clean Cu(111) surface, reaction [C2F3O2]* + HfCl4 → Cl* + [C2F3O2]HfCl3* at a full inhibitor layer of CF3COOH (bound by CF3COOH → C2O2F3* + ½ H2; 6.1 per nm²), supercell area 1.48 nm², p_gas = 10 Pa | transition-state theory on optB88-vdW//r2SCAN+rVV10 (remark: not checked against measurements; a chelated product may be lower; from a constrained structure, not a true saddle; the top may be a constrained point on the way into the layer; with estimated vibrations) | log10 of the back-reaction rate constant in s⁻¹ at 250 °C -3.0
formation of the Mo(CO)₃⁺/Cl⁻ ion pair in electron collisions with free MoCl(CO)₃ molecules | r2SCAN-D4//ωB97X-D3(BJ) (remark: not checked against measurements) | thermochemical onset at 0 K 8.30 eV
wurtzite GaN [P63mc], Fe on Ga's site next to a vacancy of N, charge +1, spin 5/2, about Cs symmetry | PBEsol on HSE06 geometries | summed spin population Σρ(Fe) 3.74 electrons | summed spin population Σρ(Ga) 0.33 electrons | summed spin population Σρ(N) 0.92 electrons
Si₀.₅Ge₀.₅(100)-(2×1) with the single dangling bond of every dimer atom passivated by H, band of the bend of GeH bonded to Ge and two Si (2 modes per cell) at the reacting site before the step Si-H* + HfCl4 → Si-HfCl3* + HCl, 1.2 nm² per periodic cell | rev-vdW-DF2 (remark: not checked against measurements; one random arrangement of the alloy) | IR band intensity per simulation cell (electric field along the surface normal) 0.3 km/mol
surface reaction SiF₂N(CH₃)₂(ads) → SiFN(CH₃)₂(ads) + F(ads) on C49-TiSi₂(021) with Si termination (lattice parameters a < c < b) | rev-vdW-DF2 (remark: not checked against measurements) | reaction energy E_rxn, non-interacting separate adsorbates 0.08 eV
Si₂N₂O (amorphous), reaction Si-N + NH3 → Si-NH2 + H-N of one molecule with one Si-N bond, a single 1.69 Å bond taken as typical, Si under attack has 1 Si–O and 3 Si–N bonds, leaving N bridges 3 Si with angles of 90° and 156° to the attacked bond | r2SCAN on r2SCAN+rVV10 geometries (remark: barely checked against measurements; a learned potential made the glass; probably about 0.2 eV too low, to judge by coupled cluster on molecules; the attacked bond doesn't fully break; a higher saddle may lie on the way) | transition state energy E_TS (referenced to the free gas and pristine glass) 2.78 eV | reaction barrier measured from the molecule's most stable state beside the bond 1.52 eV
a-Al₂O₃ on a-SiO₂, Al atom (bonded to 1 F at 1.74 Å, 3 O at 1.76 to 2.09 Å and 1 Si at 2.40 Å; bonded to the added F; 2.2 Å into the amorphous Al2O3 from the interface) at an O vacancy with added F (charge -1; 1.1 Å into the amorphous Al2O3 from the interface) in a stack | HSE06 ΔSCF (remark: atoms' shifts narrowly missed their lab check; one small model of the interface; atoms move off their sites; the frozen core made Al's shifts 12% off in test molecules) | Al 2p BE shift vs. the same atom without the defect -0.63 eV
a-Si₃N₄ (F: 4.3 nm⁻², NH: 4.3 nm⁻²), reaction HfCl4 → HfCl3* + Cl* (opening one of the surface's Si-N bonds), supercell area 1.16 nm², p_gas = 10 Pa | transition-state theory on HSE06-D3(BJ)//r2SCAN+rVV10 (remark: r2SCAN+rVV10 missed its lab check on sticking probabilities; its edge-sharing tetrahedra may be unusually reactive; one patch of a glass that a learned potential made; the product can fall back, so it assumes a further step that takes 1 s; the saddle covers only part of the step; the slab has a lower form; with estimated vibrations) | log10 of the site-normalized net reaction rate in s⁻¹ at 150 °C, with competing channels neglected -7.0 | log10 of the site-normalized net reaction rate in s⁻¹ at 250 °C, with competing channels neglected -8.2 | log10 of the site-normalized net reaction rate in s⁻¹ at 350 °C, with competing channels neglected -9.1 | log10 of the site-normalized net reaction rate in s⁻¹ at 450 °C, with competing channels neglected -9.8
gaseous MoCp2Cl2⁻, in loosely held pieces, anion of: dichlorobis(cyclopentadienyl)molybdenum | ωB97M-V//ωB97X-D3(BJ) | ground state multiplicity M 2
substitutional H on an O site in amorphous gallium zinc oxide (Ga/Zn = 1/2), averaged over 5 sites with Ga1Zn3 surroundings | HSE (remark: a learned potential made the glass; not checked against measurements) | smallest activation energy for an elementary H jump between metal cations, charge state +1 1.31 eV
first transition state in the aqueous cleavage of the Si-O bond of Si(CH3)(OH)2-OSiH3 (a cluster model of a low-k organosilicate) by water, 3 further explicit waters, in pure water, associative path; at this point: Si-O forms and 2 H transfers | ωB97M-V/SMD//B3LYP-D4 | Si(central)–O(leaving) Wiberg index 0.53 | IAO partial charge of the central Si 1.76 e | partial charge on the leaving oxygen from intrinsic atomic orbital analysis -1.05 e | Wiberg index for the partially formed Si-O bond 0.49
anatase TiO₂:Sc,Sb (2 Sc and 2 Sb at Ti sites, 8-formula-unit cell), lowest-energy configuration found, zero stress, space group P2221, axes of the ideal anatase cell with a ≤ b | LDA (remark: the same calculation in r2SCAN+rVV10 missed its lab check) | soft-mode frequency ω_s in the a direction 284 1/cm | soft-mode frequency along the b axis 284 1/cm | soft-mode frequency (E ∥ c) 343 1/cm | soft-mode share of the a-axis lattice permittivity 0.17 | soft-mode fraction of the ionic dielectric constant along b 0.17 | soft-mode fraction of the ionic dielectric tensor component ε_ion,cc 0.42